DFT results

At the GGA-PBE level, tetragonal Na<sub>3</sub>SbS<sub>4</sub> (P-42<sub>1</sub>c, tetragonal) shows a magnetization M of 0.00 μB/atom. At the GGA-PBE level, cubic CaAu (Pm-3m, cubic) shows a magnetization M of 0.00 μB/atom. According to r2SCAN+rVV10, tetragonal Ba<sub>2</sub>CuHgO<sub>4</sub> (P4/mmm, tetragonal) has a magnetization M of 0.00 μB/atom. At the r²SCAN level, tetragonal NaBi(CO<sub>3</sub>)<sub>2</sub> (P-42m, tetragonal) shows a magnetization M of 0.00 μB/atom. According to r²SCAN, rhombohedral La<sub>2</sub>TiAl<sub>3</sub> (R-3m, rhombohedral) has a magnetization M of 0.00 μB/atom. At the r2SCAN+rVV10 level, hexagonal RbKV<sub>2</sub>H<sub>6</sub> (P-6m2, hexagonal) shows a magnetization M of 0.00 μB/atom. At the r2SCAN+D4 level, orthorhombic SbSI (Pmmn, orthorhombic) shows a magnetization M of 0.00 μB/atom. At the r2SCAN+rVV10 level, HgB2O3F2 (Cm) shows a magnetization M of 0.00 μB/atom. At the r²SCAN level, tetragonal Li<sub>2</sub>BaRh<sub>2</sub> (I4/mmm, tetragonal) shows a magnetization M of 0.23 μB/atom. At the r2SCAN+U level, FeO (C2/m) shows a magnetization M of 0.05 μB/atom. According to HSE, LiLu2NbO6 (R3) has a magnetization M of 0.00 μB/atom. At the GGA-PBE level, tetragonal Cr<sub>2</sub>PdPt (P4/mmm, tetragonal) shows a magnetization M of 0.00 μB/atom.